First-principles data

Bi2Mo3Zr3 (space group R32), -1% biaxial strain in the (0001) plane by PET-MAD-S 1.6 (machine-learned potential) => strain energy 3.178 meV/atom, mean in-plane normal stress in the tension-positive convention -2.649 GPa
Al7LaN8 (space group P4/mmm) by DFT-PBEsol => electronic DOS in a window of about ±0.4 eV centered on the Fermi energy 0.077 states/eV per atom
Al2NP (space group R3m), -0.75% biaxial strain in the (0001) plane by DFT-PBE => strain energy 1.281 meV/atom, mean in-plane normal stress in the tension-positive convention -1.680 GPa
Tl2SbBi (space group P4/mmm) by DFT-PBEsol => cell length a 4.736 Å, lattice parameter c 5.179 Å, volumetric mass density 10.57 g/cm³, nearest-neighbor distance averaged over all atoms 3.349 Å, d_min(Tl–first shell) 3.349 Å, distance from thallium to the furthest atom in its first coordination sphere 3.509 Å
CoFeNa2As2 (space group P-4m2) by DFT-PBE => electronic DOS in a window of about ±0.2 eV centered on the Fermi energy 0.457 states/eV per atom
TiSiO4 (space group Cmmm), -2% biaxial strain in the (001) plane by DFT-PBE (remark: doubtful) => lowest zone-centre optic mode frequency (negative when imaginary) 102.5 cm^-1, mean clamped-ion dielectric constant 5.677
layered TiLiO2 (space group R-3m), +1.6% uniaxial strain along [1-100] by PET-MAD-S 1.6 (machine-learned potential) => atomic volume 9.0 Å³ per atom
SnGeS4 (space group Cmmm) by DFT-PBEsol => electronic DOS in a window of about ±0.2 eV centered on the Fermi energy 0.166 states/eV per atom
orthorhombic tridymite (SiO2) (space group C2221) by PBE0 => calculated band-gap energy 8.07 eV; vs experimental value: SiO2 (amorphous): band gap 9.1 eV
GaMn6Ge (space group P4/mmm) by PET-OMat-S (machine-learned potential) => lowest zone-centre optic mode frequency (negative when imaginary) 128.6 cm^-1
ordered Mg0.5Zn0.5O (space group Pmn21) by revPBE+D3(BJ) => atomic volume 12.0 Å³ per atom
Rb4HCl3 (space group P4/mmm) by DFT-PBEsol => Debye temperature derived from elastic moduli 179.2 K
KNaH2 (space group P4/mmm), +4.5% shear strain between [110] and [001] by DFT (LDA) => static relative permittivity 92.0
Bi2Au4Na (space group R-3m) by WC => electronic DOS in a window of about ±0.2 eV centered on the Fermi energy 0.284 states/eV per atom
Sr2ZrTiO6 (space group I4/m) by r²SCAN+rVV10 => atomic volume 12.8 Å³ per atom
GaAl5N3As3 (space group P3m1) by DFT (LDA) => electronic DOS in a window of about ±0.4 eV centered on the Fermi energy 0.115 states/eV per atom
In2ScYN4 (space group Cm) by revPBE => calculated minimum direct energy gap 1.319 eV
Hf2Pt2Se3S5, sheet, +3% biaxial strain in its plane by AM05 => electron affinity χ 4.64 eV
ZnCoTe2 (space group P-4m2), +3% biaxial strain in the (001) plane, other dimensions held by CHGNet 0.3.0+D3(BJ) (machine-learned potential) => largest normal-mode wavenumber at the simulation cell's Brillouin-zone center 167.8 cm^-1, strain energy 17.52 meV/atom, mean in-plane normal stress in the tension-positive convention 3.407 GPa
ScGa2AlO6 (space group R3), +1.5% biaxial strain in the (0001) plane by MACE-MPA-0 (machine-learned potential) => strain energy 5.789 meV/atom, mean in-plane normal stress in the tension-positive convention 5.998 GPa
Ga12PtEu4 (space group Im-3m) by PBE+U => net spin moment 0.00 μB/atom
rutile (TiO2), -2.4% biaxial strain in the (100) plane by PET-OMAD-S (machine-learned potential) => strain energy 11.55 meV/atom, mean in-plane normal stress in the tension-positive convention -7.399 GPa
B4 MgSe by DFT-PBE => atomic volume 26.9 Å³ per atom
Ag6AuPd (space group P4/mmm), -0.8% biaxial strain in the (001) plane by DFT-PBEsol => atomic volume 16.3 Å³ per atom